First-principles data

crystal	space group	system	theory	remark	result
gas-phase reaction [MoCl5]2 → 2 MoCl5	-	-	a collision-limit estimate on CCSD(T)//PBE0-D3(BJ)	not checked against measurements; a ground state's spin is unsure	log10 of an upper bound on the high-pressure rate constant in s⁻¹ at 200 °C 12.5
gas-phase dissociative ionization e⁻ + CuCl(NMe3) → Cu(NMe3)⁺ + Cl + 2 e⁻	-	-	r²SCAN-D4//ωB97X-D3(BJ)	not checked against measurements	Eth (thermochemical, 0 K) 10.83 eV
gas-phase reaction ZrCl3(OSiH3) → ZrCl3 + OSiH3	-	-	PBE0-D3(BJ)	not checked against measurements	bond dissociation enthalpy, ΔH_298 535.8 kJ/mol; ΔS_rxn at 298 K and 1 bar 165 J/(mol K)
RuAl	Pm-3m	S trapped at a vacancy of Al	PBEsol on rescaled r²SCAN geometries	not checked against measurements; the lone vacancy reconstructs, with one Ru atom moved from its own site to a site of Al	log10 of the vacancy concentration per host atom required to trap 50% of the S at 100 °C -74.1; log10 of the vacancy concentration per host atom required to trap 50% of the S at 400 °C -41.0; log10 of the vacancy concentration per host atom required to trap 50% of the S at 800 °C -25.7